Simulation summary

tetragonal (P42/nmc) Hf0.5Zr0.5O2 with Y on 6.25% of the cation sites and P on 6.25% of the cation sites, stress-free, one quasi-random Hf14Zr14Y2P2O64 cell by LDA (remark: the same calculation in r2SCAN+rVV10 missed its lab check; the tetragonal cell is distorted, and is tetragonal only on average; linear only in small fields) => direction-averaged clamped-strain static permittivity 34.8, smallest principal static relative permittivity, strain-clamped 23.9, intermediate principal value of the clamped static dielectric tensor 39.1, largest principal static dielectric constant at fixed strain 41.5
(Ga, V) co-doped monoclinic HfO2 (P21/c) with 9.38% Ga and 9.38% V on the cation sites, unstressed, disorder represented by a single Hf26Ga3V3O64 quasirandom cell by LDA => direction-averaged clamped-strain static permittivity 21.2, smallest principal static relative permittivity, strain-clamped 16.2, intermediate principal value of the clamped static dielectric tensor 22.6, largest principal static dielectric constant at fixed strain 24.7
rocksalt-structured MgO/CaO superlattice with (111) interfaces, cation planes per layer: 3/1, cell: stress-free, space group: R-3m, axes: pseudocubic a ≤ b ≤ c, T: 0 K, single domain, constant strain by r2SCAN+rVV10 with PBEsol's Born charges and ε∞ (remark: not checked against measurements; r2SCAN+rVV10 misses the rise in permittivity seen in real (Be,Mg)O films) => mean static relative permittivity 11.3, out-of-plane static dielectric constant 11.3, zero-frequency relative permittivity along a 11.3, static relative permittivity along the b axis 11.3, static k value in the c direction 11.3
Eu-doped monoclinic Hf0.5Zr0.5O2 (P21/c) with Eu on 12.5% of cation sites and charge-compensating vacancies on 3.12% of O sites, unstressed, disorder represented by a single Hf14Zr14Eu4O62 quasirandom cell by r2SCAN+rVV10 => direction-averaged clamped-strain static permittivity 18.5, smallest principal static relative permittivity, strain-clamped 15.8, intermediate principal value of the clamped static dielectric tensor 19.1, largest principal static dielectric constant at fixed strain 20.6
Ge,Ce-codoped polar orthorhombic ZrO2 (Pca2₁) with 6.25% Ge and 6.25% Ce on the cation sites, unstressed, disorder represented by a single Zr28Ge2Ce2O64 quasirandom cell by LDA (remark: linear only in small fields) => direction-averaged clamped-strain static permittivity 32.1, clamped static relative permittivity along a (long axis) 22.2, b-axis static k value at fixed strain 30.5, static relative permittivity εr along the polar c-axis at constant strain 43.6
rutile TiO2–GeO2 with (101) superlattice ordering, period of 3 + 1 cation planes, zero-stress cell, P21/c symmetry, axes of the ideal rutile cell, single domain, constant strain, T = 0 K by LDA (remark: the same calculation in r2SCAN+rVV10 missed its lab check; undoped rutile TiO2 comes out much too soft) => mean static relative permittivity 71.3, out-of-plane static dielectric constant 51.2, zero-frequency relative permittivity along a 74.6, static relative permittivity along the b axis 74.2, static k value in the c direction 65.2
polar orthorhombic (Pca21) Hf0.5Zr0.5O2 with Ga on 3.12% of the cation sites, Sc on 3.12% of the cation sites and compensating vacancies on 1.56% of the O sites, stress-free, one quasi-random Hf15Zr15GaScO63 cell by r2SCAN => direction-averaged clamped-strain static permittivity 23.9, clamped static relative permittivity along a (long axis) 20.7, b-axis static k value at fixed strain 25.1, static relative permittivity εr along the polar c-axis at constant strain 25.9
(Nd, F) co-doped anatase TiO2 (1 Nd_Ti + 1 F_O in 16 f.u.), lowest-energy configuration found, relaxed to zero stress, space group P1, parent anatase axes with a ≤ b, single domain at 0 K and constant strain by PBEsol (remark: the same calculation in r2SCAN+rVV10 missed its lab check; the cell is polar, so this may be a frozen ferroelectric's response) => mean static relative permittivity 50.1, zero-frequency relative permittivity along a 52.6, static relative permittivity along the b axis 66.9, static k value in the c direction 30.7
(Al, Mo) co-doped monoclinic Hf0.5Zr0.5O2 (P21/c) with 12.5% Al and 6.25% Mo on the cation sites, unstressed, disorder represented by a single Hf13Zr13Al4Mo2O64 quasirandom cell by HSE06 => direction-averaged clamped-strain static permittivity 20.9, smallest principal static relative permittivity, strain-clamped 15.7, intermediate principal value of the clamped static dielectric tensor 21.3, largest principal static dielectric constant at fixed strain 25.8
tetragonal P42/nmc Hf0.75Zr0.25O2 with Gd substituting 6.25% of the cation sites and charge-compensating vacancies on 1.56% of the O sites, unstressed, disorder represented by a single Hf23Zr7Gd2O63 quasirandom cell by PBEsol (remark: the same calculation in r2SCAN+rVV10 missed its lab check) => direction-averaged clamped-strain static permittivity 54.6, smallest principal static relative permittivity, strain-clamped 23.3, intermediate principal value of the clamped static dielectric tensor 57.6, largest principal static dielectric constant at fixed strain 83.1
perovskite-type SrTiO3 in which calcium replaces 1 of the strontium atoms and hafnium replaces 1 of the titanium atoms in 8 formula units, one special quasirandom structure, stress-free geometry, space group P1, pseudocubic a ≤ b ≤ c, mechanically clamped single domain at 0 K by LDA (remark: the same calculation in r2SCAN+rVV10 missed its lab check; the perovskite cell's tilts and polarity may come from its cation order; a very soft mode makes the permittivity uncertain along one axis; functionals disagree over twofold along one direction; the cell is polar, so this may be a frozen ferroelectric's response; omits the quantum motion that keeps real SrTiO3 non-polar) => mean static relative permittivity 342, zero-frequency relative permittivity along a 189, static relative permittivity along the b axis 101, static k value in the c direction 740
polar orthorhombic (Pca21) Hf0.5Zr0.5O2 with Y on 6.25% of the cation sites and Cl on 3.12% of the anion sites, stress-free, one quasi-random Hf15Zr15Y2O62Cl2 cell by HSE06 => direction-averaged clamped-strain static permittivity 23.4, clamped static relative permittivity along a (long axis) 20.3, b-axis static k value at fixed strain 24.8, static relative permittivity εr along the polar c-axis at constant strain 25.1
polar orthorhombic (Pca21) ZrO2 with Y on 12.5% of the cation sites, Si on 6.25% of the cation sites and compensating vacancies on 3.12% of the O sites, stress-free, one quasi-random Zr26Y4Si2O62 cell by r2SCAN+rVV10 => direction-averaged clamped-strain static permittivity 30.4, clamped static relative permittivity along a (long axis) 21.9, b-axis static k value at fixed strain 26.8, static relative permittivity εr along the polar c-axis at constant strain 42.7
polar Pca2₁ phase of ZrO2 with 12.5 cat.% Sc and compensating vacancies on 3.12% of O sites, (001) film, εxx = εyy = -2%, single SQS cell (Zr28Sc4O62) by PBEsol (remark: not checked against measurements; the polar phase is strongly distorted; linear only in small fields) => direction-averaged clamped-strain static permittivity 37.2, κ along the surface normal of the film (static, fixed strain) 60.7, clamped static relative permittivity along a (long axis) 22.6, b-axis static k value at fixed strain 28.3, static relative permittivity εr along the polar c-axis at constant strain 60.7
Pca2_1 Hf0.5Zr0.5O2:(La,Ti) with 12.5% La and 6.25% Ti on the cation sublattice and 3.12% charge-compensating V_O on the O sublattice, unstressed, disorder represented by a single Hf13Zr13La4Ti2O62 quasirandom cell by r2SCAN+rVV10 => direction-averaged clamped-strain static permittivity 26.1, clamped static relative permittivity along a (long axis) 22.2, b-axis static k value at fixed strain 25.5, static relative permittivity εr along the polar c-axis at constant strain 30.6
Pr-doped monoclinic Hf0.5Zr0.5O2 (P21/c) with Pr on 6.25% of cation sites and charge-compensating vacancies on 1.56% of O sites, unstressed, disorder represented by a single Hf15Zr15Pr2O63 quasirandom cell by HSE06 => direction-averaged clamped-strain static permittivity 18.5, smallest principal static relative permittivity, strain-clamped 15.7, intermediate principal value of the clamped static dielectric tensor 19.0, largest principal static dielectric constant at fixed strain 20.7
Ruddlesden-Popper Sr4Ti3O10 with 2 Pb for Sr in 2 formula units, lowest arrangement found, stress-free, space group P1, the ideal Ruddlesden-Popper cell's axes a ≤ b, single domain at 0 K and fixed strain by PBEsol (remark: the same calculation in r2SCAN+rVV10 missed its lab check; a very soft mode makes the permittivity uncertain along one axis; functionals disagree on whether it's polar; the cell is polar, so this may be a frozen ferroelectric's response) => mean static relative permittivity 252, zero-frequency relative permittivity along a 408, static relative permittivity along the b axis 263, static k value in the c direction 86.0
P42/nmc ZrO2 containing 3.12 cation% Sr, compensating O vacancies on 1.56% and further uncompensated O vacancies on 3.12% of the O sites, unstressed, disorder represented by a single Zr31SrO61 quasirandom cell by HSE06 (remark: the same calculation in r2SCAN+rVV10 missed its lab check; the tetragonal cell is distorted, and is tetragonal only on average) => direction-averaged clamped-strain static permittivity 34.2, smallest principal static relative permittivity, strain-clamped 21.5, intermediate principal value of the clamped static dielectric tensor 36.3, largest principal static dielectric constant at fixed strain 44.7
monoclinic (P21/c) Hf0.5Zr0.5O2 with Mg on 3.12% of the cation sites and Ta on 6.25% of the cation sites, stress-free, one quasi-random Zr15Hf14Ta2MgO64 cell by HSE06 => direction-averaged clamped-strain static permittivity 18.6, smallest principal static relative permittivity, strain-clamped 15.6, intermediate principal value of the clamped static dielectric tensor 19.2, largest principal static dielectric constant at fixed strain 21.0
NaCl-type MgO supercell (16 f.u.) with 2 Al substituting for Mg and 2 N substituting for O, lowest arrangement found, stress-free, space group Fmmm, pseudocubic axes a ≤ b ≤ c, single domain at 0 K and fixed strain by LDA (remark: the same calculation in r2SCAN+rVV10 missed its lab check; r2SCAN+rVV10 misses the rise in permittivity seen in real (Be,Mg)O films) => mean static relative permittivity 11.8, zero-frequency relative permittivity along a 11.7, static relative permittivity along the b axis 11.7, static k value in the c direction 11.9
Sc,Mo-codoped polar orthorhombic HfO2 (Pca2₁) with 6.25% Sc and 3.12% Mo on the cation sites, unstressed, disorder represented by a single Hf29Sc2MoO64 quasirandom cell by PBEsol => direction-averaged clamped-strain static permittivity 23.6, clamped static relative permittivity along a (long axis) 20.7, b-axis static k value at fixed strain 26.0, static relative permittivity εr along the polar c-axis at constant strain 24.2
perovskite SrZrO3 with 2 Na for Sr and 1 O vacancy in 8 formula units, lowest arrangement found, stress-free, space group Pm, pseudocubic axes a ≤ b ≤ c, single domain at 0 K and fixed strain by r2SCAN+rVV10 with PBEsol's Born charges and ε∞ (remark: this method missed its lab check; the cell is polar, so this may be a frozen ferroelectric's response; its force constants are noisier than usual) => mean static relative permittivity 30.4, zero-frequency relative permittivity along a 31.0, static relative permittivity along the b axis 28.0, static k value in the c direction 32.4
(Si, Ce) co-doped monoclinic ZrO2 (P21/c) with 3.12% Si and 3.12% Ce on the cation sites, unstressed, disorder represented by a single Zr30SiCeO64 quasirandom cell by r2SCAN => direction-averaged clamped-strain static permittivity 19.9, smallest principal static relative permittivity, strain-clamped 17.0, intermediate principal value of the clamped static dielectric tensor 20.4, largest principal static dielectric constant at fixed strain 22.5
a (001) superlattice of anatase TiO2 and GeO2, 2 and 1 cation planes in turn, stress-free, space group C2/c, the ideal anatase cell's axes a ≤ b, single domain at 0 K and fixed strain by r2SCAN+rVV10 with PBEsol's Born charges and ε∞ (remark: this method missed its lab check) => mean static relative permittivity 23.2, out-of-plane static dielectric constant 15.7, zero-frequency relative permittivity along a 27.0, static relative permittivity along the b axis 27.0, static k value in the c direction 15.7